Calculated properties

| Compound | Case | Theory | Remark | ¹⁷O C_Q [MHz] | Quadrupole asymmetry parameter η |
|---|---|---|---|---|---|
| a-InGaZnO4 cooled at a rate of 270 × 10¹² K/s | O atom (bonded to 1 In and 3 Zn; 2.71 Å from the defect) at an O vacancy holding one H (charge -1; as H on metal; the missing O was bonded to 1 In, 1 Ga and 2 Zn; nearest metals Zn at 1.8 Å, In at 2.0 Å, Ga at 2.2 Å, Zn at 2.3 Å and In at 3.4 Å) | r²SCAN | such values missed their lab check; a learned potential made the glass; it may ionize in a larger cell; metals trap two of the electrons, and in HSE06 such forms are almost never as stable as charge +1; includes a lasting rearrangement of the glass | 1.89 | 0.51 |